First-principles data

We ran r2SCAN+rVV10 on amorphous As48Si8Se26Te18 (remark: a learned potential made the glass) and found that its harmonic heat capacity (100 K) is 0.208 J/(g K), its harmonic heat capacity (150 K) is 0.248 J/(g K), its harmonic heat capacity (200 K) is 0.269 J/(g K), its harmonic heat capacity (250 K) is 0.280 J/(g K), its harmonic heat capacity (300 K) is 0.287 J/(g K) and its harmonic heat capacity (400 K) is 0.295 J/(g K).
We ran r2SCAN+rVV10 on amorphous Si25Te40Se35 (remark: a learned potential made the glass) and found that its harmonic heat capacity (100 K) is 0.189 J/(g K), its harmonic heat capacity (150 K) is 0.224 J/(g K), its harmonic heat capacity (200 K) is 0.246 J/(g K), its harmonic heat capacity (250 K) is 0.259 J/(g K), its harmonic heat capacity (300 K) is 0.267 J/(g K) and its harmonic heat capacity (400 K) is 0.277 J/(g K).
We ran r2SCAN+rVV10 on amorphous (La2O3)0.786(SiO2)0.214 (remark: a learned potential made the glass) and found that its harmonic heat capacity (100 K) is 0.180 J/(g K), its harmonic heat capacity (150 K) is 0.250 J/(g K), its harmonic heat capacity (200 K) is 0.296 J/(g K), its harmonic heat capacity (250 K) is 0.328 J/(g K), its harmonic heat capacity (300 K) is 0.349 J/(g K) and its harmonic heat capacity (400 K) is 0.376 J/(g K).
We ran r2SCAN+rVV10 on amorphous (ZrO2)0.63(SiO2)0.29(HfO2)0.08 (remark: a learned potential made the glass) and found that its harmonic heat capacity (500 K) is 0.576 J/(g K) and its harmonic heat capacity (600 K) is 0.601 J/(g K).
When amorphous Co60P25Zr15 is calculated with r²SCAN (remark: a learned potential made the glass), the harmonic heat capacity (100 K) is 0.221 J/(g K), the harmonic heat capacity (150 K) is 0.304 J/(g K), the harmonic heat capacity (200 K) is 0.350 J/(g K), the harmonic heat capacity (250 K) is 0.378 J/(g K), the harmonic heat capacity (300 K) is 0.394 J/(g K) and the harmonic heat capacity (400 K) is 0.413 J/(g K).
We ran r2SCAN+rVV10 on amorphous Si81Al12B7 oxide (remark: a learned potential made the glass; the cells have voids) and found that its harmonic heat capacity (500 K) is 0.985 J/(g K) and its harmonic heat capacity (600 K) is 1.05 J/(g K).
We ran r2SCAN+rVV10 on amorphous (SnO2)0.83(Ga2O3)0.088(In2O3)0.082 (remark: a learned potential made the glass) and found that its harmonic heat capacity (100 K) is 0.158 J/(g K), its harmonic heat capacity (150 K) is 0.238 J/(g K), its harmonic heat capacity (200 K) is 0.300 J/(g K), its harmonic heat capacity (250 K) is 0.348 J/(g K), its harmonic heat capacity (300 K) is 0.382 J/(g K) and its harmonic heat capacity (400 K) is 0.426 J/(g K).
We ran r2SCAN+rVV10 on amorphous Sb35Ge17Se48 (remark: a learned potential made the glass) and found that its harmonic heat capacity (500 K) is 0.265 J/(g K) and its harmonic heat capacity (600 K) is 0.266 J/(g K).
We ran r2SCAN+rVV10 on amorphous Hf54Nb24Zr22 oxide (remark: a learned potential made the glass) and found that its harmonic heat capacity (100 K) is 0.138 J/(g K), its harmonic heat capacity (150 K) is 0.209 J/(g K), its harmonic heat capacity (200 K) is 0.265 J/(g K), its harmonic heat capacity (250 K) is 0.308 J/(g K), its harmonic heat capacity (300 K) is 0.339 J/(g K) and its harmonic heat capacity (400 K) is 0.378 J/(g K).
When amorphous Sb15Te65S20 is calculated with r2SCAN+rVV10 (remark: a learned potential made the glass), the harmonic heat capacity (100 K) is 0.182 J/(g K), the harmonic heat capacity (150 K) is 0.205 J/(g K), the harmonic heat capacity (200 K) is 0.215 J/(g K), the harmonic heat capacity (250 K) is 0.220 J/(g K), the harmonic heat capacity (300 K) is 0.224 J/(g K) and the harmonic heat capacity (400 K) is 0.227 J/(g K).
When amorphous 53.4TiO2·41.9PbO·4.7Nb2O5 is calculated with r2SCAN+rVV10 (remark: a learned potential made the glass), the harmonic heat capacity (500 K) is 0.419 J/(g K) and the harmonic heat capacity (600 K) is 0.431 J/(g K).
When amorphous Ge41S59 is calculated with r2SCAN+rVV10 (remark: a learned potential made the glass), the harmonic heat capacity (500 K) is 0.492 J/(g K) and the harmonic heat capacity (600 K) is 0.498 J/(g K).
When amorphous B44C56 (2.977 g/cm3) is calculated with r2SCAN+rVV10 (remark: a learned potential made the glass; the glass is under strong stress), the harmonic heat capacity (500 K) is 1.42 J/(g K) and the harmonic heat capacity (600 K) is 1.59 J/(g K).
When amorphous Si0.79B0.21O0.948N0.632 is calculated with r2SCAN+rVV10 (remark: a learned potential made the glass), the harmonic heat capacity (100 K) is 0.218 J/(g K), the harmonic heat capacity (150 K) is 0.373 J/(g K), the harmonic heat capacity (200 K) is 0.512 J/(g K), the harmonic heat capacity (250 K) is 0.633 J/(g K), the harmonic heat capacity (300 K) is 0.736 J/(g K) and the harmonic heat capacity (400 K) is 0.896 J/(g K).
When amorphous Ge22Sb39Te39 is calculated with r2SCAN+rVV10 (remark: a learned potential made the glass), the harmonic heat capacity (500 K) is 0.218 J/(g K) and the harmonic heat capacity (600 K) is 0.219 J/(g K).
We ran r2SCAN+rVV10 on amorphous Hf35Al31Si26Zr8 oxide (remark: a learned potential made the glass) and found that its harmonic heat capacity (100 K) is 0.155 J/(g K), its harmonic heat capacity (150 K) is 0.242 J/(g K), its harmonic heat capacity (200 K) is 0.315 J/(g K), its harmonic heat capacity (250 K) is 0.373 J/(g K), its harmonic heat capacity (300 K) is 0.418 J/(g K) and its harmonic heat capacity (400 K) is 0.482 J/(g K).